Calculated properties

formula  symmetry  system  theory  remark  result
ordered Hf0.5Zr0.5O2  Pc, no. 7  Rh at the Hf position (RhHf), polar orthorhombic phase, Hf and Zr in alternate (001) planes, charge -2, spin 1/2, about C1 symmetry, nucleus: O with 2 Zr at 1.96 to 2.05 Å and 1 Rh at 2.26 Å, 2.26 Å from the atom with the most spin  r2SCAN on HSE06 geometries  -  ¹⁷O CQ -1.72 MHz; net unpaired spin inside the atomic Voronoi polyhedron 0.093 electrons
sapphire (Al2O3)  -  Mg at the Al position complexed with a Cu interstitial defect (Mg_Al–Cu_i), charge -1, spin 1/2, about C3 symmetry, nucleus: O with 4 Al at 1.81 to 2.00 Å, 4.38 Å from the atom with the most spin, mean of 3 alike  HSE  this charge is never the stable one; the sign means little, as η is near 1  ¹⁷O CQ -2.23 MHz; electric field gradient asymmetry parameter 0.95